* ferroelectric o-phase (Pca21) Hf₀.₅Zr₀.₅O₂ (001) layer between two grounded W (110) contacts, 8 cation planes thick, ordered alloy, bcc W strained to fit the film, abrupt single-domain model, polarization counted from cubic fluorite, with 1 O added for each outermost cation at its top interface: PBEsol on r²SCAN+rVV10 geometries (remark: not checked against measurements; such voltages were far off in lab checks, mostly with the wrong sign) built-in potential at zero displacement field (top minus bottom electron barrier) 0.06 V
* short-circuited Pt(111)/wurtzite Al₀.₆₇Sc₀.₃₃N(0001)/Pt(111) capacitor, 8 cation planes thick, ordered alloy with zigzag chains of the rarer cation, fcc Pt strained to fit the film, abrupt single-domain model, with Si in place of all the outermost cations at its top interface: RPBE on r²SCAN+rVV10 geometries (remark: not checked against measurements; an electrode reconstructed; such voltages were far off in lab checks, mostly with the wrong sign) built-in potential at zero displacement field (top minus bottom electron barrier) 0.17 V
* a shorted capacitor of tetragonal (P4mm) PbTiO3 (001) between V(001) electrodes, 16 cation planes thick, ending in TiO2 below and PbO above, bcc V strained to fit the film, abrupt single-domain model: RPBE on r²SCAN+rVV10 geometries (remark: not checked against measurements; the electrode is strained by up to 7.9%; carriers spilled into the film in r2SCAN+rVV10, so barriers and fields reflect a pinned band edge, not the interface; sensitive to the k-mesh; such voltages were far off in lab checks, mostly with the wrong sign) built-in potential at zero displacement field (top minus bottom electron barrier) 0.20 V
* zero-bias junction of FE Hf₀.₅Zr₀.₅O₂(001) (Pca2_1) with Ti-terminated TiN(111) on both sides, 8 cation planes thick, ordered alloy, rock-salt TiN strained to fit the film, abrupt single-domain model, polarization counted from cubic fluorite, with 1/2 F added for each outermost cation at its top interface: RPBE on r²SCAN+rVV10 geometries (remark: not checked against measurements; sensitive to spin; such voltages were far off in lab checks, mostly with the wrong sign) built-in potential at zero displacement field (top minus bottom electron barrier) -0.07 V